Computed values

According to r2SCAN ΔSCF on r2SCAN+rVV10 geometries, a surface Hf atom (bonded to 4 F and 4 O; 2.3 Å below the adsorbate-free surface's top heavy atom) beside intact adsorbed MoO2Cl2 on fluorinated monoclinic HfO2(-111), with 18.3 F per nm² (coverage 0.76 per nm²) (remark: its lab check passed, but had no case like this; the surface is metastable, as it has a lower form; a bond of the surface opens; less sure for a transition metal in a compound) has a ΔBE(Hf 4f7/2) vs. the substrate peak of 1.10 eV, an initial-state term of ΔEB(Hf 4f7/2) relative to the substrate line of 0.88 eV and a screening component of the substrate-referenced hafnium 4f7/2 binding-energy shift of 0.22 eV.